Computed values

Task: estimate the r2SCAN result for the BaCaPt₂Ga₂ (11-20) surface (P-3m1) (4.4 Å film) (remark: doubtful).
Answer: density of states N(E) averaged over approximately E_F ± 0.2 eV 0.250 states/eV per atom

Task: estimate the r2SCAN+rVV10+SOC result for Pb_Al in Fr₂AlSb₂ (C2/c) (1 in 6) (remark: doubtful: it includes the strain energy of another functional's geometry).
Answer: ΔE_sub 0.42 eV

Q: What does r2SCAN give for Ti₆Al₇ (R-3m)?
A: The unit cell dimension a is 5.135 Å and the length of lattice vector c is 27.39 Å.

Task: estimate the PET-OMat-S (machine-learned potential) result for Mn₃Fe₃Sn₂ (Pm).
Answer: transverse sound velocity v_t of the polycrystalline aggregate 2.795 km s⁻¹ and Θ_D (elastic) 377.2 K

Task: estimate the r2SCAN+SOC result for the LiTaRuSi (1 1 0) surface (F-43m) (6.4 Å film).
Answer: γ_surf 2.29 J/m2

Task: estimate the PET-MAD-S 1.6+D3(BJ) (machine-learned potential) result for Cs₂NH₅ (Cm).
Answer: Voigt–Reuss–Hill shear modulus 4.36 GPa, polycrystalline Young's modulus (Hill) 11.37 GPa, Poisson's ratio (Hill) 0.303, longitudinal wave velocity of the polycrystalline aggregate 2.263 km s⁻¹, transverse sound velocity v_t of the polycrystalline aggregate 1.203 km s⁻¹ and Θ_D (elastic) 148.4 K

Task: estimate the BEEF-vdW result for AuCu₂InSn₄ (P-3m1).
Answer: density of states N(E) averaged over approximately E_F ± 0.2 eV 0.437 states/eV per atom

Task: estimate the HSE06 result for the (010) surface of UWC2 (Pnma) (8.0 Å film).
Answer: work function 3.29 eV